First-principles data

α-cristobalite SiO2(101) with 2.4 OSiMe3 and 2.4 OH per nm², O atom (in a molecule with no bond to the surface; bonded to H and C; accepting an H bond from O, donating an H bond to O) of intact adsorbed BuOH, coverage 0.61 per nm² / PBEsol ΔSCF on r2SCAN+rVV10 geometries (remark: its lab check passed, but had no case like this; one of several forms of this termination) / E$_{B}$(O 1s) (adsorbate-free surface E$_{vac}$ = 0, calibrated to one experimental line): 537.49 eV / XPS chemical shift of O 1s from the substrate component: 0.26 eV
hydroxylated monoclinic HfO$_{2}$($\bar{1}$11) slab carrying 2.3 terminal OH groups, 2.3 bridging OH groups and 2.3 H$_{2}$O molecules per square nanometer of surface, F atom (in C4F5; bonded to C; F-C 1.31 Å; one of 2 alike) of reacted hexafluorobutadiene (split into F (on Hf) and C4F5 (on O)), at a coverage of 0.76/nm² / r2SCAN on r2SCAN+rVV10 geometries (remark: other products may be lower) / net Bader charge of the fluorine atom in the ground state: -0.65 e / final-state Bader charge of F, including the core-hole charge: 0.07 e / increase in the adsorbate's Bader electron population with the core hole (an overestimate of the charge transfer): 0.15